Simulation summary

formula  space group  system  theory  remark  result
tetragonal PdFeCl₄  I-4, No. 82  -  TM  -  largest spin moment on one atom 3.477 μB
monoclinic NdP₅  P2₁/m, No. 11  -  r2SCAN  doubtful: the result may owe much to the strain of another method's geometry  theoretical band gap 0.00 eV
cubic Ir₇Al  Fm-3m, No. 225  neutral iridium vacancy (next to 12 Ir), 32-atom supercell  optPBE-vdW  -  density of states within about 0.4 eV of the Fermi level 0.845 states/eV per atom
monoclinic VCrCl₄I₂  C2/m, No. 12  -  rVV10  not the ground state  net magnetic moment 0.62 μB/atom
monoclinic Ti₂HfMoC₄  C2/m, No. 12  (010) face, 7.7 Å thin film  HSE06  doubtful: it includes the strain energy of another functional's geometry  surface energy 3.39 J/m2
monoclinic CaInO₂Cl  C2/m, No. 12  (100) face, 16.2 Å thin film  HSE06  -  surface energy 0.75 J/m2
cubic Y₄RhAl  F-43m, No. 216  germanium dopant on an aluminum site, site fraction 1/4  MS0  -  density of states within about 0.4 eV of the Fermi level 0.762 states/eV per atom
Al2BP3  -  (100) film, about 7 Å thick (on the ordered crystal's own axes), with N for the outermost P  PBEsol  -  electron affinity 4.12 eV
Tl2PdClBr3  Amm2  neutral Tl vacancy, 28-atom cell, from the pure elements  SCAN  doubtful: it includes the strain energy of another functional's geometry  formation energy 2.41 eV
Ba2SeTe  R-3m  (11-20) surface, 9.5 Å film  PBEsol+D3  doubtful: it includes the strain energy of another functional's geometry  surface energy 0.72 J/m2
tetragonal CaIrAl₄Si₂  P4/mmm, No. 123  indium dopant on a silicon site, site fraction 1/8  r2SCAN  -  density of states within about 0.4 eV of the Fermi level 0.218 states/eV per atom
Cu2ZnGeTe4  I-42m  Sn substituting for Zn, 1 in 4  PBEsol  doubtful  substitution energy 1.10 eV
monoclinic K₂NbCl₂Br₄  C2/m, No. 12  -  PBEsol+DMFT  -  largest lasting moment of a d shell in the paramagnet 0.931 μB; largest instantaneous moment of a d shell 1.641 μB
tetragonal Ca₂Ni₃P₄  P-4m2, No. 115  -  N12  -  density of states within about 0.4 eV of the Fermi level 0.489 states/eV per atom
tetragonal TiNi₂Si₃  I4/mmm, No. 139  (101) face, 7.3 Å thin film  optPBE-vdW  -  work function 4.65 eV
orthorhombic Cs₂RbMnO₄  Imm2, No. 44  -  r²SCAN+rVV10  doubtful  hole mass (harmonic mean over directions) 5.307 m_e
Zr₂PtGe  -  (010) film, thickness t ≈ 8 Å (ordered-cell indices), Pd substitution at the outermost Pt sites  HISS  -  theoretical band gap 0.00 eV
AgInGeS4  I-4  Sn substituting for In, 1 in 5  N12  doubtful: the k-mesh, or the interpolation on it, may be too coarse  net spin moment of the cell 0.928 μB
La4Se7S  P1  -  vdW-DF-cx  doubtful: it includes the strain energy of another functional's geometry  formation energy -1.91 eV/atom
beta-SiC  -  vanadium dopant on a silicon site, 12.5% V-doped  TM  -  net spin moment of the cell 1 μB; largest spin moment on one atom 0.915 μB
cubic HgTl  Pm-3m, No. 221  (110) face, 5.3 Å thin film  HSE03+SOC  doubtful: it includes the strain energy of another functional's geometry  surface energy 0.26 J/m2
monoclinic ZrSnS₂Se₂  Cm, No. 8  sheet, 1L  r²SCAN+D3(BJ)  -  formation energy -0.97 eV/atom
monoclinic ZrGeO₄  P2₁/c, No. 14  (010) face, 7.0 Å thin film  LDA  -  electron affinity 5.13 eV
CuGa₂Te₄  -  (101) film, around 10 Å in thickness, indices relative to the ordered structure's axes  HSE06  -  theoretical band gap 0.00 eV